Computed values

[r2SCAN+rVV10] CrZn3P4 [No. 14]: density ρ = 4.78 g/cm³, energy above the lowest-energy combination of other phases = 79 meV atom⁻¹, cohesion energy = 3.15 eV atom⁻¹, D(EF) = 0.08 per eV per atom
[DFT (r2SCAN)] Hf5C2 [Cm]: ΔEf = -0.65 eV atom⁻¹
[r2SCAN+U+rVV10] TiSnO2 [No. 4], spin-unpolarized: ΔEf = -2.32 eV atom⁻¹
[DFT (r2SCAN)] CaMg3Nb5 [P3m1]: volume per atom = 20.5 Å³ per atom
[DFT (r2SCAN)] NiSi3 [I-4m2], no spin: ΔEf = 0.11 eV atom⁻¹
[r2SCAN+rVV10] LiGeTe2 [No. 10], (001) face: γ_surf = 0.27 J/m2
[HSEsol] CsTlMnCl6 [No. 216]: calculated minimum direct energy gap = 0.69 eV, density ρ = 3.84 g/cm³, energy above the lowest-energy combination of other phases = 86 meV atom⁻¹
[DFT-PBEsol] FePd2Se2 [No. 72]: net spin moment = 0.00 μB/atom
[DFT-PBEsol] Hf3V2C2 [No. 139]: ΔEf = -0.46 eV atom⁻¹
[r2SCAN+rVV10] Bi2CuInO6 [P-1]: volume per atom = 13.4 Å³ per atom
[r2SCAN+rVV10] Hf2Te5 [No. 11]: ΔEf = -0.79 eV atom⁻¹
[r2SCAN+rVV10] Ag2CuSeO4 [No. 2]: site magnetic moment (max.) = 0.59 μB, saturation magnetization = 0.00 T, energy by which FM order is favored over the best competing order = -51 meV per magnetic atom
[r2SCAN+rVV10] Hf2Se5 [No. 11]: density ρ = 7.29 g/cm³, energy above the lowest-energy combination of other phases = 3 meV atom⁻¹, cohesion energy = 5.17 eV atom⁻¹
[r2SCAN+U+rVV10] CoWO3(CO3) [R3]: density ρ = 6.19 g/cm³, energy above the lowest-energy combination of other phases = 140 meV atom⁻¹
[DFT (r2SCAN)] CdSiN2 [No. 122]: calculated energy band gap = 2.19 eV
[DFT (r2SCAN)] La2Fe3Ga14 [I4mm]: elastic shear modulus = 43 GPa, modulus of elasticity in tension = 110 GPa